formula  symmetry  functional  formation energy from the elements [eV per atom]
CsGd2Pt7  R-3m, No. 166  r²SCAN  -0.74
P8S19  R3, No. 146  r2SCAN+D4  -0.21